First-principles data

Mg<sub>2</sub>NiCu<sub>3</sub> in R-3m, #166
functional: optB88-vdW
remark: without LO-TO splitting
maximum zone-center phonon frequency (no LO-TO splitting): 325 1/cm

K<sub>3</sub>Ag<sub>3</sub>P<sub>2</sub> in R-3m, #166
functional: MACE-MPA-0 (machine-learned potential)
remark: without LO-TO splitting
maximum zone-center phonon frequency (no LO-TO splitting): 297 1/cm